| crystal | symmetry | functional | direct-transition absorption onset at α = 1 × 10⁴ cm⁻¹ [eV] | calculated blueshift of the absorption onset from the bandgap [eV] | direct-transition absorption onset at α = 10 × 10⁴ cm⁻¹ [eV] | absorption coefficient at 589 nm from direct transitions [per μm] | ideal solar conversion efficiency of a 0.5 micron thick PV cell without phonon-assisted absorption [%] |
|---|---|---|---|---|---|---|---|
| orthorhombic K₂RbH₃ | Immm | r2SCAN shifted to the HSE06 gap | 4.24 | 0.01 | 4.38 | 0.00 | 0.0 |
| Li2FeIn(P2O7)2 | P1 | r2SCAN+U shifted to the HSE06 gap | 4.26 | 0.01 | 4.33 | 0.00 | 0.0 |
| SrVTeO6 | P-31c | r2SCAN shifted to the HSE06 gap | 3.06 | 0.01 | 4.51 | 0.00 | 3.3 |
| orthorhombic ordered Cs₀.₅Li₀.₅AcO₂ | Cmcm | r2SCAN shifted to the HSE06 gap | 4.88 | 0.49 | 5.52 | 0.00 | 0.0 |
| orthorhombic ScGdO₃ | - | r2SCAN shifted to the HSE06 gap | 6.29 | 0.10 | 6.50 | 0.00 | 0.0 |
| monoclinic NbAg₃I₂F₆ | C2/m | r2SCAN shifted to the HSE06 gap | 3.49 | 0.14 | 5.03 | 0.00 | 1.3 |
| rhombohedral RhTlK₂Cl₆ | R-3 | r2SCAN+rVV10 shifted to the HSE06 gap | 2.94 | 0.00 | 3.07 | 0.00 | 5.3 |
| trigonal MgCa₂I₆ | P-31m | r2SCAN+rVV10 shifted to the HSE06 gap | 4.64 | 0.29 | 5.07 | 0.00 | 0.0 |
| orthorhombic ordered RbI₀.₂₅Br₀.₇₅ | Cmmm | r2SCAN+rVV10 shifted to the HSE06 gap | 5.16 | 0.14 | 6.11 | 0.00 | 0.0 |
| monoclinic Mg₂Li₃BrO₆ | C2/m | r2SCAN shifted to the HSE06 gap | 3.55 | 0.11 | 3.77 | 0.00 | 1.0 |
| triclinic C₇H₈O₃ | P-1 | r2SCAN+rVV10 shifted to the HSE06 gap | 4.18 | 0.02 | 4.20 | 0.00 | 0.0 |
| tetragonal VAg₂LiO₄ | I-4 | r2SCAN shifted to the HSE06 gap | 3.55 | 0.61 | 4.12 | 0.00 | 1.3 |